DFT results

| compound | case | method | remark | mean length of the stretching bonds [Å] |
|---|---|---|---|---|
| hydroxylated α-cristobalite SiO2(101) (single silanols, 4.9 OH/nm²) | band of the Si-Cl stretch of Cl bonded to Si (one mode per cell) at the reacting site after the step O-SiMe3* + SiH2Cl2 → O-SiH2Cl* + SiMe3Cl (earlier: SiMe3(NMe2) binds at O-H and loses NMe2 as HNMe2), in-plane cell area of 1.6 nm² | rev-vdW-DF2 | the product may have lower forms | 2.077 |